Computed values

Q: What does r²SCAN give for Ga3AlN2Sb2 in P1, No. 1?
A: The cell parameter a is 3.280 Å, the b-axis lattice constant is 7.385 Å and the unit-cell parameter c is 12.89 Å.

Task: estimate the r²SCAN result for K substituting for Ba (site 2 of 2) in 6H-BaFeO3 in P63/mmc (1 in 6).
Answer: cell parameter a 5.610 Å, unit-cell parameter c 13.64 Å, average of the 12 shortest interatomic distances from the doping site 2.834 Å and relative change in volume per atom -0.714 %

Task: estimate the r²SCAN result for CaMg2Y3 in P4/mmm, No. 123.
Answer: cell parameter a 3.794 Å, unit-cell parameter c 12.96 Å, calculated density 3.162 g/cm3, mean distance to the closest neighbouring atom 3.362 Å and minimum distance between any two atoms 3.275 Å

Q: What does r²SCAN give for a substitutional O impurity at the N site in Sc8ZrN6 in R-3, No. 148 (5.56% O)?
A: The cell parameter a is 5.574 Å, the unit-cell parameter c is 23.74 Å, the average of the 6 shortest interatomic distances from the doping site is 2.267 Å and the relative change in volume per atom is -0.190 %.

Task: estimate the r²SCAN result for HfZr2TiSi8 in Amm2, No. 38.
Answer: cell parameter a 7.275 Å, b-axis lattice constant 3.637 Å and unit-cell parameter c 14.50 Å

Task: estimate the r²SCAN result for AuCu5 in P-62m, No. 189.
Answer: cell parameter a 4.524 Å, unit-cell parameter c 4.251 Å, calculated density 11.34 g/cm3, mean distance to the closest neighbouring atom 2.575 Å and minimum distance between any two atoms 2.555 Å

Task: estimate the r²SCAN+rVV10 result for TaNb2WS8 in Pmm2, No. 25.
Answer: cell parameter a 3.292 Å, b-axis lattice constant 12.32 Å and unit-cell parameter c 5.721 Å

Task: estimate the r²SCAN result for a substitutional Ga impurity at the Pt site in CoPt2Ni9 in P4/mmm, No. 123 (1 in 8).
Answer: cell parameter a 3.595 Å, unit-cell parameter c 10.60 Å, average of the 12 shortest interatomic distances from the doping site 2.533 Å and relative change in volume per atom -0.460 %

Task: estimate the r²SCAN result for a substitutional Nb impurity at the Re site in Ba2CoReO6 in Fm-3m, No. 225 (1 in 4) (remark: not the ground state).
Answer: cell parameter a 8.083 Å, average of the 6 shortest interatomic distances from the doping site 2.001 Å and relative change in volume per atom 0.408 %

Task: estimate the PBEsol result for a substitutional Zn impurity at the Ge site (4-fold site) in YPt2Ge2 in Cmme, No. 67 (1 in 12).
Answer: cell parameter a 5.899 Å, b-axis lattice constant 5.987 Å, unit-cell parameter c 10.23 Å, average of the 4 shortest interatomic distances from the doping site 2.535 Å and relative change in volume per atom -0.203 %

Q: What does r²SCAN give for Co substituting for Rh (5-fold site) in La2Rh3ZnSi4 in P-4m2 (1 in 12)?
A: The cell parameter a is 4.216 Å, the unit-cell parameter c is 9.948 Å, the average of the 5 shortest interatomic distances from the doping site is 2.284 Å and the relative change in volume per atom is -0.851 %.

Task: estimate the r²SCAN result for a substitutional Ta impurity at the Hf site in La3HfBi5 in P6_3/mcm, No. 193 (1 in 4).
Answer: cell parameter a 9.861 Å, unit-cell parameter c 6.537 Å, average of the 8 shortest interatomic distances from the doping site 3.019 Å and relative change in volume per atom -0.553 %

Task: estimate the r²SCAN result for Mn3Al2Si3 in P-1, No. 2.
Answer: cell parameter a 4.622 Å, b-axis lattice constant 6.377 Å and unit-cell parameter c 7.527 Å

Q: What does r²SCAN give for a substitutional F impurity at the O site (4-fold site) in La2ScPdO6 in C2/m, No. 12 (1 in 18)?
A: The cell parameter a is 10.34 Å, the b-axis lattice constant is 5.542 Å, the unit-cell parameter c is 5.622 Å, the average of the 2 shortest interatomic distances from the doping site is 2.162 Å and the relative change in volume per atom is 2.567 %.

Q: What does r²SCAN give for a substitutional Au impurity at the Pt site in PtZn3 in Pmmn, No. 59 (1 in 8)?
A: The cell parameter a is 4.388 Å, the b-axis lattice constant is 5.352 Å, the unit-cell parameter c is 4.810 Å, the average of the 12 shortest interatomic distances from the doping site is 2.737 Å and the relative change in volume per atom is 0.634 %.

Q: What does r²SCAN give for Mg8Bi in I4/mmm?
A: The cell parameter a is 9.757 Å, the unit-cell parameter c is 4.429 Å, the calculated density is 3.178 g/cm3, the mean distance to the closest neighbouring atom is 3.145 Å and the minimum distance between any two atoms is 3.114 Å.